Task: estimate the hybrid DFT (HSE06) result for the (11-20) surface of SrPtTeO6 (P312) (7.9 Å film).
Answer: ionization potential 6.78 eV

Task: estimate the DFT (PBEsol) result for a Ge atom occupying a Sn lattice site (Ge_Sn) in L12 Pt₃Sn (Pm3̄m) (sublattice concentration 1/8).
Answer: density of states within about 0.4 eV of the Fermi level 0.352 states/eV per atom

Task: estimate the r²SCAN-L result for a neutral Ba interstitial (Baᵢ) in BaSrPd₂Ga₂ (P3̄m1) (supercell of 24 atoms).
Answer: density of states within about 0.4 eV of the Fermi level 0.645 states/eV per atom

Q: What does PBE0 give for a neutral Se-on-W antisite (next to 2 S and 4 Se) in W3MoS3Se5 (Pm) (24-atom cell) (remark: doubtful)?
A: The calculated widest gap near the Fermi level is 0.721 eV.

In experiments on InGaO3 (β-Ga2O3 type, C2/m), the band gap is 3.3 eV (approximate).
Q: What does r²SCAN0 give for hexagonal InGaO₃?
A: The calculated widest gap near the Fermi level is 4.633 eV and the calculated gap between filled and empty levels is 4.633 eV.

Task: estimate the hybrid DFT (HSE06) result for a (101)-oriented BaAl₂Te₄ surface (P4/nbm) (10.5-Å-thick slab) (remark: doubtful: the cells may differ in a second way, such as a distortion that only some of them made, so their differences needn't come from the stated change).
Answer: calculated smallest direct gap 2.439 eV

Task: estimate the DFT (PBEsol) result for Ag3TeS3 (P21/m).
Answer: density of states within about 0.4 eV of the Fermi level 0.242 states/eV per atom

Q: What does DFT (PBEsol) give for the (100) surface of Hg3ZnSe4 (I-42m) (9.0 Å film)?
A: The electron affinity is 5.07 eV.

As measured, undoped FeNbO4 (phase not stated) has an optical gap of 2.05 eV (indirect, photoelectrolysis quantum efficiency).
Task: estimate the B3LYP result for a S atom occupying an O lattice site (S_O) (site 2 of 4) in FeNbO₄ (C2/m) (sublattice concentration 1/24) (remark: not the ground state).
Answer: calculated widest gap near the Fermi level 2.315 eV, calculated gap between filled and empty levels 2.315 eV, net spin moment of the cell 30 μB and largest spin moment on one atom 4.094 μB

Task: estimate the hybrid DFT (HSE06) result for the neutral N interstitial (Nᵢ) in Mg₆Pd₅Sn (C2/m) (supercell of 24 atoms).
Answer: density of states within about 0.4 eV of the Fermi level 0.255 states/eV per atom

Task: estimate the hybrid DFT (HSE06) result for a Ru atom occupying a Si lattice site (Ru_Si) in C54 TiSi₂ (Fddd) (sublattice concentration 1/24).
Answer: density of states within about 0.4 eV of the Fermi level 0.303 states/eV per atom

Task: estimate the DFT (r2SCAN) result for Pd4CuSn (C2/m).
Answer: volume 15.2 Å³/atom

Task: estimate the r²SCAN+rVV10+SOC result for MgPb₄Se₅ (C2/m).
Answer: calculated band gap 0.41 eV

Q: What does DFT (r2SCAN) give for Ir substituting for Rh in RhSn2 (I4/mcm) (1 in 8)?
A: The lattice constant a is 6.436 Å, the lattice constant c is 5.714 Å, the mean distance from the doped site to its 10 nearest neighbours is 2.815 Å and the change in volume per atom is 0.113 %.

Task: estimate the hybrid DFT (HSE06) result for Pt₃Pd₇ (C2/m).
Answer: density of states within about 0.2 eV of the Fermi level 1.273 states/eV per atom

Task: estimate the DFT (r2SCAN) result for a neutral La-on-In antisite in LaY2InO (P4/mmm) (30-atom cell, from the pure elements).
Answer: formation energy 2.54 eV

Q: What does DFT (PBEsol) give for a neutral O interstitial in CaTa2O6 (C2/m) (36-atom cell, from the pure elements)?
A: The formation energy is 0.71 eV.

Q: What does DFT (PBEsol) give for a Cd atom occupying a Ga lattice site (Cd_Ga) in ordered LaGa₀.₅Al₂.₅ (Amm2) (sublattice concentration 1/4)?
A: The density of states within about 0.4 eV of the Fermi level is 0.390 states/eV per atom.

Task: estimate the DFT (r2SCAN) result for a neutral Ge monovacancy (V_Ge) (site 1 of 2) in Ni₂Ge (P6̄2m) (Ge-rich environment, 27 atoms per supercell).
Answer: formation energy 2.43 eV

Task: estimate the vdW-DF3-opt2 result for Sr₄Mg₃Al (P4/mmm).
Answer: density of states within about 0.2 eV of the Fermi level 0.794 states/eV per atom

Q: What does DFT (r2SCAN) give for double perovskite Ca2FeOsO6 (P21/c)?
A: The volume is 11.5 Å³/atom.

Task: estimate the SCAN+rVV10 result for a slab model of the (001) surface of Fe₄Zn₃ (approximately 10 Å thick, {100} in cubic notation, with indium replacing the outermost zinc).
Answer: density of states within about 0.2 eV of the Fermi level 0.682 states/eV per atom, spin polarisation near the Fermi level -40.50 % and largest spin moment on one atom 2.556 μB

Q: What does hybrid DFT (HSE06) give for a (112̄0)-oriented SrCuP surface (P6̄m2) (18.2-Å-thick slab) (remark: doubtful)?
A: The calculated band gap is 0.25 eV.

Task: estimate the BEEF-vdW result for a (100)-oriented Au₈Ga₃Sn₂ surface (C2/m) (13.4-Å-thick slab) (remark: doubtful).
Answer: density of states within about 0.2 eV of the Fermi level 0.407 states/eV per atom

Task: estimate the HSE06+D3 result for an isolated sheet of Sr₂SnI₆ (C2/m) (2 ML).
Answer: calculated band gap 3.12 eV

Task: estimate the hybrid DFT (HSE06) result for a (101)-oriented YHfNi surface (P4/nmm) (14.6-Å-thick slab).
Answer: density of states within about 0.2 eV of the Fermi level 0.734 states/eV per atom

Q: What does r²SCAN+D3(BJ) give for a neutral S vacancy (next to 1 Ta and 2 Zr) in TaZrS4 (P2/m) (24-atom cell, from the pure elements)?
A: The formation energy is 3.69 eV.

Task: estimate the MACE-MPA-0 (machine-learned potential) result for Hf₂Zr₂SO₅ (P1).
Answer: bulk modulus 123 GPa

Q: What does DFT (PBEsol) give for a Mo atom occupying a Nb lattice site (Mo_Nb) (next to 12 Co, 1 Nb and 3 Pt) in Nb₃Co₈Pt (P3m1) (sublattice concentration 1/9) (remark: not the ground state)?
A: The lattice constant a is 4.665 Å, the lattice constant c is 7.637 Å, the mean distance from the doped site to its 16 nearest neighbours is 2.750 Å and the change in volume per atom is -0.419 %.

Q: What does DFT (r2SCAN) give for a (001) film of NiCu (about 12 Å thick, with Mn for the outermost Cu)?
A: The density of states within about 0.2 eV of the Fermi level is 0.847 states/eV per atom, the spin polarisation near the Fermi level is -52.63 % and the largest spin moment on one atom is 4.040 μB.

Q: What does hybrid DFT (HSE06) give for a (100)-oriented VGeSb surface (P4/nmm) (3.6-Å-thick slab) (remark: doubtful)?
A: The calculated band gap is 0.44 eV.

Task: estimate the DFT (PBEsol) result for a (100)-oriented BaSrCdPBi surface (Cmc2₁) (9.2-Å-thick slab).
Answer: ionization potential 3.39 eV